Calculations on electrons in NaPdPS<sub>4</sub> (space group I4/mcm) with HSE06 + SOC yield a highest power factor over relaxation time (300 K) of 15 ×10¹⁰ W/(m K² s), a highest power factor over relaxation time (600 K) of 36 ×10¹⁰ W/(m K² s) and a highest power factor over relaxation time (900 K) of 54 ×10¹⁰ W/(m K² s).
Calculations on holes in HfAs2 (space group Pnma) with r²SCAN + SOC (remark: The undoped crystal's own electrons and holes change the coefficient by 10 μV/K or more up to 10²⁰ per cm³ at 300 K, up to 10²⁰ at 600 K and up to 10²¹ at 900 K, and the second set's often at heavier doping and lower temperature too. Those values, of which some even have their sign reversed, hang on the overlap, and on giving electrons and holes the same relaxation time. r2SCAN can close a real gap) yield a highest power factor over relaxation time (300 K) of 2.6 ×10¹⁰ W/(m K² s), a highest power factor over relaxation time (600 K) of 7.3 ×10¹⁰ W/(m K² s) and a highest power factor over relaxation time (900 K) of 12 ×10¹⁰ W/(m K² s).
Calculations on holes in BaAgSeF (space group P4/nmm) with r²SCAN + SOC yield a highest power factor over relaxation time (300 K) of 6.4 ×10¹⁰ W/(m K² s), a highest power factor over relaxation time (600 K) of 18 ×10¹⁰ W/(m K² s) and a highest power factor over relaxation time (900 K) of 28 ×10¹⁰ W/(m K² s).
Calculations on holes in IrTaO4 (space group I41md) with HSE06 + SOC yield a highest power factor over relaxation time (300 K) of 9.9 ×10¹⁰ W/(m K² s), a highest power factor over relaxation time (600 K) of 21 ×10¹⁰ W/(m K² s) and a highest power factor over relaxation time (900 K) of 27 ×10¹⁰ W/(m K² s).
With r²SCAN + SOC, we obtain for holes in Sr<sub>2</sub>GaSbO<sub>6</sub> (space group Fm-3m) a highest power factor over relaxation time (300 K) of 31 ×10¹⁰ W/(m K² s), a highest power factor over relaxation time (600 K) of 62 ×10¹⁰ W/(m K² s) and a highest power factor over relaxation time (900 K) of 79 ×10¹⁰ W/(m K² s).
Calculations on electrons in InGa2Sb3 (space group Cc) with r²SCAN + SOC (remark: The undoped crystal's own electrons and holes change the coefficient by 10 μV/K or more up to 10¹⁸ per cm³ at 600 K and up to 10¹⁹ at 900 K, and the second set's often at heavier doping and lower temperature too. Those values hang on the gap, and on giving electrons and holes the same relaxation time. r2SCAN usually makes a gap too narrow. HSE06 gives these bands a gap of 0.40 eV) yield a highest power factor over relaxation time (with a coefficient of at least 100 microvolt per K, 300 K) of 13 ×10¹⁰ W/(m K² s).
With HSE06 + SOC, we obtain for holes in WMoO<sub>6</sub> (space group R3m) a highest power factor over relaxation time (300 K) of 42 ×10¹⁰ W/(m K² s), a highest power factor over relaxation time (600 K) of 78 ×10¹⁰ W/(m K² s) and a highest power factor over relaxation time (900 K) of 100 ×10¹⁰ W/(m K² s).
With HSE06 + SOC, we obtain for holes in C<sub>16</sub>H<sub>14</sub>CdN<sub>6</sub>S<sub>4</sub> (space group P-1) (remark: The holes are so heavy that they may hop rather than move in bands, which the calculation assumes) a highest power factor over relaxation time (300 K) of 4.0 ×10¹⁰ W/(m K² s), a highest power factor over relaxation time (600 K) of 5.2 ×10¹⁰ W/(m K² s) and a highest power factor over relaxation time (900 K) of 5.2 ×10¹⁰ W/(m K² s).